According to r2SCAN meta-GGA, a recoiling Si atom in SiC in P63mc (4H polytype, on one of the polytype's inequivalent sites, bonded to 4 C, 192-atom cell at 0 K, kicked along [0 1 -1 0.21], 68° from pointing at a bonded neighbour, on a line that passes 1.7 Å from the Si atom 2.6 Å ahead, one trajectory after a recoil of 24.8 eV) (remark: not checked against measurements) has an excess potential energy ΔE_pot over the pristine lattice at the trajectory's highest-energy snapshot of 21.67 eV.

According to r2SCAN meta-GGA, a primary N recoil in Si3N4 (β-Si3N4 structure, on a threefold axis, bonded to 3 Si, 182-atom cell at 0 K, kicked along [0.03 -0.27 0.24 1], 41° from pointing at a bonded neighbour, on a line that passes 0.9 Å from the N atom 2.7 Å ahead, one trajectory after a recoil of 17.2 eV) (remark: not checked against measurements) has an excess potential energy ΔE_pot over the pristine lattice at the trajectory's highest-energy snapshot of 14.68 eV.

According to r²SCAN molecular dynamics, a primary O recoil in Al2O3 (corundum structure, bonded to 4 Al, 190-atom cell at 0 K, kicked about 3° off [11-20], 24° from pointing at a bonded neighbour, on a line that passes 0.2 Å from the O atom 4.8 Å ahead, one trajectory after a recoil of 42.8 eV) has a potential energy increase ΔU with respect to the ideal lattice after 2.51 fs of 5.27 eV, a potential energy increase ΔU with respect to the ideal lattice after 4.18 fs of 16.37 eV, a potential energy increase ΔU with respect to the ideal lattice after 5.55 fs of 18.94 eV, a potential energy increase ΔU with respect to the ideal lattice after 8.64 fs of 11.71 eV, a potential energy increase ΔU with respect to the ideal lattice after 12.67 fs of 19.64 eV and a potential energy increase ΔU with respect to the ideal lattice after 18.28 fs of 22.30 eV.

At the r²SCAN molecular dynamics level, a primary Si recoil in Si in Fd-3m (bonded to 4 Si, 144-atom cell at 0 K, kicked about 3° off [-3-1-1], 57° from pointing at a bonded neighbour, on a line that passes 0.2 Å from the Si atom 4.5 Å ahead, one trajectory after a recoil of 22.6 eV) shows a potential energy increase ΔU with respect to the ideal lattice after 36.27 fs of 11.19 eV, a potential energy increase ΔU with respect to the ideal lattice after 54.68 fs of 12.25 eV and a potential energy increase ΔU with respect to the ideal lattice after 81.8 fs of 17.78 eV.

According to r2SCAN meta-GGA, a primary N recoil in AlN in P63mc (wurtzite structure, bonded to 4 Al, 192-atom cell at 0 K, kicked about 3° off [10-10], 59° from pointing at a bonded neighbour, on a line that passes 0.5 Å from the Al atom 3.6 Å ahead, one trajectory after a recoil of 15.7 eV) (remark: not checked against measurements) has an excess potential energy ΔE_pot over the pristine lattice at the trajectory's highest-energy snapshot of 13.58 eV.

According to r2SCAN meta-GGA, a recoiling O atom in SiO2 (α-quartz structure, bonded to 2 Si, 180-atom cell at 0 K, kicked along [-0.78 1 -0.22 -0.16], 89° from pointing at a bonded neighbour, on a line that passes 0.8 Å from the O atom 3.5 Å ahead, one trajectory after a recoil of 13.1 eV) (remark: not checked against measurements) has an excess potential energy ΔE_pot over the pristine lattice at the trajectory's highest-energy snapshot of 11.15 eV.

At the r²SCAN molecular dynamics level, a primary Ge recoil in Ge in Fd-3m (bonded to 4 Ge, 144-atom cell at 0 K, kicked along [-1 -0.48 0.9], 16° from pointing at a bonded neighbour, on a line that passes 0.7 Å from the Ge atom 2.4 Å ahead, one trajectory after a recoil of 13.1 eV) shows a potential energy increase ΔU with respect to the ideal lattice after 668.45 fs of 8.45 eV.